Computed values

We ran HSE06 hybrid DFT on Ga vacancy near the interface of coherently strained Al0.5Ga0.5N on GaN(0001) (4.2-Å depth in GaN relative to interface 2, (000-1) (N-polar) GaN face adjoining Al0.5Ga0.5N, bonded to 4 N atoms) (remark: one site in one model; this method missed its lab check) and found that its vertical level above valence band of GaN (charge -1 to -2) is 2.44 eV, its relaxation energy after the vertical transition (charge -1 to -2) is 0.61 eV, its vertical level above valence band of GaN (charge -2 to -1) is 1.28 eV, its relaxation energy after the vertical transition (charge -2 to -1) is 0.54 eV and its mass-weighted displacement ΔQ between the charge states (-1/-2) is 1.8 amu^½ Å.
When an N atom (bonded to N, and to N and Si of the surface) of intact adsorbed N2O on bare β-Si3N4(0001) (coverage 0.67 per nm²) is calculated with HSE06 ΔSCF on r2SCAN+rVV10 geometries (remark: its lab check passed, but had no case like this; the surface is metastable, as it has a lower form; less sure, as electrons probably drifted into a level that the hole pulls down), the core-level N 1s binding energy (from the vacuum level of the adsorbate-free surface, calibrated to one measured line) is 407.60 eV and the core-level N 1s binding-energy shift (relative to the substrate's own line) is 4.95 eV.
When a C atom (in C11H20O2; bonded to 4 C; one of 2 alike) of reacted 2,2,6,6-tetramethyl-3,5-heptanedione (enol) (turned into C12H23O2 (with CH3 from the slab, on Si)) on a-SiO2 (4.1 Si-CH3/nm²) (areal coverage of 0.34 per square nanometer) is calculated with HSE06 ΔSCF on r2SCAN+rVV10 geometries (remark: not checked against measurements; one small patch, and a learned potential made the glass; other products may be lower), the core-level C 1s binding-energy shift (relative to C bonded to 4 C in gaseous Hthd, a mean over 2 such atoms) is -1.15 eV.
We ran HSE06 hybrid DFT on N_O with added H near the a-HfO2/a-InGaZn4O7 interface (within non-crystalline InGaZn4O7, 6.7 Å from interface no. 1) (remark: one site in one model; the passivant doesn't stay bonded at the defect; its depth differs with its charge) and found that its net spin moment (charge state +5) is 1 μB and its largest Hirshfeld spin of one atom, on N (charge state +5) is 0.52 μB.
We ran PBEsol on HSE06 geometries on a Ca-for-Al substitution complexed with a C-for-O substitution in corundum (aluminium oxide) (q = 0, S = 1/2, approximately C1 symmetry) (remark: this charge is never the stable one) and found that its net spin on all the Al atoms is 0.11 electrons, its net spin on all the C atoms is 0.58 electrons, its net spin on all the Ca atoms is 0.01 electrons and its net spin on all the O atoms is 0.30 electrons.
We ran r2SCAN+rVV10 on rev-vdW-DF2 geometries on an ordered monolayer of the carboxylic acid C5H10O2 (R-COOH → RCOO* + ½ H2, R = butyl) on bare CoSi2(111), ending in a Si-Co-Si trilayer (3.28 × 10¹⁴ molecules/cm², 2 per cell) (remark: this kind of calculation missed its lab check; such changes were mostly too negative) and found that its change in work function on coating is -2.36 eV.
We ran rev-vdW-DF2 on the reaction Mo(N(CH3)2)4* → Mo(N(CH3)2)3* + N(CH3)2* on Mo(321) precovered with 3.0 N(CH3)2 per nm² (lateral cell area: 1.67 nm²) (remark: this method missed its lab check on clean surfaces' barriers) and found that its activation barrier from the adsorbed reactant is 0.30 eV and its energy of the transition state relative to the gas-phase reactant is -1.71 eV.
When the gas-phase ligand exchange Cu(acac)2 + Al(C2H5)3 → Cu(C2H5)(acac) + Al(C2H5)2(acac) (acac: acetylacetonate) is calculated with ωB97X-D3(BJ), the Cu-O distance (reacting bond in the first reactant) is 1.92 Å, the Cu-O Mayer bond order (reacting bond in the first reactant) is 1.16, the Hirshfeld charge on the Cu in the first reactant is 0.65 e, the Al-C distance (reacting bond in the second reactant) is 1.96 Å, the Al-C Mayer bond order (reacting bond in the second reactant) is 1.03 and the Hirshfeld charge on the Al in the second reactant is 0.57 e.
When the reaction Ir(MeCp)(chd)* + O* → Ir(cyclo[C(CH2)CHCHCHCH])(chd)* + OH* on Ir(100) (chd: 1,3-cyclohexadiene) is calculated with optB88-vdW//rev-vdW-DF2 (remark: this method puts whole depositions too far uphill; an adsorbate's ring lies on the surface, and has nearly left its metal), the reaction energy (each species adsorbed separately) is -1.33 eV.
We ran r2SCAN meta-GGA on a free-standing 1.09 nm diameter [110] nanowire of Al3Ru2 in I4/mmm (wire stoichiometry Al18Ru12, 30 atoms in the 1D unit cell, temperature 300 K, axial current flow) (remark: not checked against measurements; magnetic here, unlike the bulk, perhaps spuriously; functionals differ widely on its moments; its moments gain little, and may vanish with more k-points) and found that its ballistic conductance (Fermi level shifted by -0.2 eV) is 4.10 G₀, its ballistic conductance (Fermi level shifted by -0.1 eV) is 4.89 G₀, its ballistic conductance (Fermi level shifted by +0.1 eV) is 4.78 G₀ and its ballistic conductance (Fermi level shifted by +0.2 eV) is 5.25 G₀.
When C2H5(ads) → C2H4(ads) + H(ads) on Al/Cu-terminated η2-CuAl(001) in the b < c < a axis setting is calculated with harmonic transition-state theory on r2SCAN+rVV10//rev-vdW-DF2 (remark: the same calculation in rev-vdW-DF2 missed its lab check on barriers), the log10 of the forward rate constant in s⁻¹ (200 °C) is -1.2, the log10 of the forward rate constant in s⁻¹ (300 °C) is 1.1, the log10 of the forward rate constant in s⁻¹ (400 °C) is 2.7 and the log10 of the backward rate constant in s⁻¹ (300 °C, per site at unit coverages) is 3.4.
When a Ti-for-Si substitution complexed with a P-for-Si substitution in 4H-silicon carbide in P63mc (4H polytype, charge +1, on the Si site with 4 C at 1.88 to 1.89 Å, atom: C with 1 P at 1.78 Å, 2 Si at 1.90 Å and 1 Ti at 2.05 Å, 1.8 Å from the defect) is calculated with r2SCAN meta-GGA, the Bader charge of C (ground state) is -2.34 e and the change in the Bader charge of C (from the perfect crystal) is 0.39 e.